{"compound": "Gd2Si2O7", "space_group": "C2/m", "method": "HSE06 hybrid DFT", "total magnetic moment per atom [μB/atom]": 1.27}
{"compound": "wolframite WNiO4", "system": "+2% biaxial strain in the (001) plane, other dimensions held", "method": "r2SCAN meta-GGA", "remark": "not the ground state", "total magnetic moment per atom [μB/atom]": 0.33}
{"compound": "Ti3MnFe2", "space_group": "P4/mmm", "method": "DFT-LDA", "total magnetic moment per atom [μB/atom]": 0.01}
{"compound": "InVSbF6", "space_group": "P3, No. 143", "system": "+2% biaxial strain in the (0001) plane", "method": "rVV10", "total magnetic moment per atom [μB/atom]": 0.33}
{"compound": "MoCl3", "space_group": "R-3c, No. 167", "method": "LDA+U+SOC", "total magnetic moment per atom [μB/atom]": 0.00}
{"compound": "MoCu2Br6", "space_group": "R-3, No. 148", "method": "PBEsol+SOC", "total magnetic moment per atom [μB/atom]": 0.22}
{"compound": "CrIn2N3", "space_group": "C2/m, No. 12", "method": "PBE0", "total magnetic moment per atom [μB/atom]": 0.00}
{"compound": "Cu8NiCo3", "space_group": "P-3m1, No. 164", "method": "HSEsol", "total magnetic moment per atom [μB/atom]": 0.57}
{"compound": "Ba2MnZn2As2O2", "space_group": "I4/mmm", "system": "-0.5% biaxial strain in the (001) plane", "method": "DFT (PBEsol)", "total magnetic moment per atom [μB/atom]": 0.50}
{"compound": "AuCrTe4", "space_group": "P2/m, No. 10", "method": "PBEsol+SOC", "remark": "not the ground state", "total magnetic moment per atom [μB/atom]": 0.49}
{"compound": "VTiO3", "space_group": "R3c, No. 161", "method": "PBEsol+SOC", "remark": "not the ground state", "total magnetic moment per atom [μB/atom]": 0.47}
{"compound": "Co3Ni2Pt", "space_group": "P4/mmm, No. 123", "method": "DFT (PBEsol)", "total magnetic moment per atom [μB/atom]": 1.13}
{"compound": "Zn4CoMn", "space_group": "P4/mmm, No. 123", "system": "-3% uniaxial strain along [100]", "method": "WC", "total magnetic moment per atom [μB/atom]": 0.47}
{"compound": "Ni7Au", "space_group": "Fm-3m", "method": "SCAN", "total magnetic moment per atom [μB/atom]": 0.70}
{"compound": "Cu2SiO4", "space_group": "I-42d, No. 122", "method": "r2SCAN meta-GGA", "total magnetic moment per atom [μB/atom]": 0.29}
{"compound": "Ti2V3S4Se6", "space_group": "P3m1", "method": "TASK", "total magnetic moment per atom [μB/atom]": 0.22}
{"compound": "CoB", "space_group": "P63/mmc", "system": "on the lattice of IrB", "method": "HSE12s", "total magnetic moment per atom [μB/atom]": 0.86}
{"compound": "Gd2YAg2Al", "space_group": "I4mm", "method": "optB86b-vdW+U", "total magnetic moment per atom [μB/atom]": 2.44}
{"compound": "AgCo2Ru", "space_group": "P3m1, No. 156", "method": "MS2", "total magnetic moment per atom [μB/atom]": 0.80}
{"compound": "MgMnSr2O2Se2", "space_group": "Cm, No. 8", "method": "HSEsol", "total magnetic moment per atom [μB/atom]": 0.00}
{"compound": "FeRh2In", "space_group": "P4/mmm", "method": "N12", "total magnetic moment per atom [μB/atom]": 1.03}
{"compound": "Cu3Au-type InNi3", "system": "+1% uniaxial strain along [110]", "method": "r2SCAN meta-GGA", "total magnetic moment per atom [μB/atom]": 0.23}
{"compound": "Rh4Co", "space_group": "I4/m", "method": "AM05", "remark": "doubtful: the run may have ended in a false, metastable or unconverged electronic or spin state", "total magnetic moment per atom [μB/atom]": 0.00}
{"compound": "Nb2GaCrO8", "space_group": "C2/m, No. 12", "method": "HSE06 hybrid DFT", "total magnetic moment per atom [μB/atom]": 0.25}